{"formula": "amorphous Ga-Zn oxide (Ga:Zn = 5:1)", "case": "O atom (of a hydroxyl; neighbours Ga at 1.89 Å (which has 4 O), Ga at 1.89 Å (4 O); H at 0.973 Å; 0.97 Å from the defect) at interstitial H (charge +1; as a hydroxyl; nearest metals Ga at 2.4 Å, Ga at 2.4 Å, Ga at 2.8 Å, Ga at 3.0 Å and Ga at 3.1 Å)", "xc": "r²SCAN with a full core hole", "remark": "such values missed their lab check; a learned potential made the glass", "O K-edge XANES onset shift (same atom, with defect minus without) [eV]": 2.38, "O K-edge XANES centroid shift (same atom, with defect minus without) [eV]": 0.73}
{"formula": "non-crystalline In–Ga–Zn oxide with [In]:[Ga]:[Zn] = 1:4:1", "case": "O atom (neighbours Ga at 1.87 Å (which has 4 O), Zn at 1.93 Å (4 O), In at 2.23 Å (6 O); 1.43 Å from the defect) at an O vacancy (charge +2; the missing O was bonded to 2 Ga and 1 Zn; nearest metals Zn at 2.0 Å, Ga at 2.3 Å, Ga at 2.6 Å, In at 3.0 Å and Ga at 3.7 Å)", "xc": "r²SCAN with half a core hole", "remark": "such values missed their lab check; a learned potential made the glass; includes a lasting rearrangement of the glass", "O K-edge XANES onset shift (same atom, with defect minus without) [eV]": 0.31, "O K-edge XANES centroid shift (same atom, with defect minus without) [eV]": -0.65}
{"formula": "non-crystalline In–Ga–Zn oxide with [In]:[Ga]:[Zn] = 2:1:3", "case": "O atom (neighbours Zn at 2.04 Å (which has 5 O), In at 2.07 Å (4 O), In at 2.12 Å (5 O), Zn at 2.14 Å (5 O); 2.73 Å from the defect) at an O vacancy (charge 0; the missing O was bonded to 2 In and 1 Zn; nearest metals In at 1.7 Å, In at 2.2 Å, Zn at 2.4 Å, In at 3.0 Å and In at 3.1 Å)", "xc": "r²SCAN with a full core hole", "remark": "such values missed their lab check; a learned potential made the glass", "O K-edge XANES onset shift (same atom, with defect minus without) [eV]": -0.55, "O K-edge XANES centroid shift (same atom, with defect minus without) [eV]": 0.03}
{"formula": "a-GaZnO (Ga:Zn = 2:1)", "case": "O atom (neighbours Ga at 1.80 Å (which has 4 O), Ga at 1.85 Å (4 O), Zn at 2.00 Å (4 O); 3.36 Å from the defect) at an O vacancy (charge +2; the missing O was bonded to 2 Ga and 1 Zn; nearest metals Zn at 2.6 Å, Ga at 2.9 Å, Ga at 3.0 Å, Ga at 3.1 Å and Ga at 3.2 Å)", "xc": "r²SCAN with half a core hole", "remark": "such values missed their lab check; a learned potential made the glass", "O K-edge XANES onset shift (same atom, with defect minus without) [eV]": 0.10, "O K-edge XANES centroid shift (same atom, with defect minus without) [eV]": 0.03}